Simulation summary

* 4H-silicon carbide, carbon vacancy paired with gallium on the silicon site (VC–GaSi), 4H polytype, charge 0, spin 1/2, on the hexagonal site of Si and the quasi-cubic site of C, about Cs symmetry: DD-PBE0 on HSE06 geometries net spin on all the C atoms 0.27 electrons, net spin on all the Ga atoms 0.02 electrons, net spin on all the Si atoms 0.71 electrons
* monoclinic zirconia in No. 14, strontium on the zirconium site paired with carbon on the oxygen site (SrZr–CO), charge +1, spin 1/2, on the O site with 3 Zr at a mean 2.09 Å, about C1 symmetry: r2SCAN on HSE06 geometries (remark: this charge is never the stable one) net spin on all the C atoms 0.56 electrons, net spin on all the O atoms 0.29 electrons, net spin on all the Sr atoms 0.01 electrons, net spin on all the Zr atoms 0.14 electrons
* α-quartz SiO2 in P3221, C on O's site next to interstitial K, charge +1, spin 1, about C1 symmetry: r2SCAN on HSE06 geometries net spin on all the C atoms 1.68 electrons, net spin on all the K atoms 0.03 electrons, net spin on all the O atoms 0.22 electrons, net spin on all the Si atoms 0.06 electrons
* carbon in No. 227, hydrogen interstitial paired with substitutional magnesium (Hᵢ–Mg_{C}), charge 0, spin 1/2, about Cs symmetry: PBEsol on HSE06 geometries net spin on all the C atoms 0.93 electrons, net spin on all the H atoms 0.01 electrons, net spin on all the Mg atoms 0.05 electrons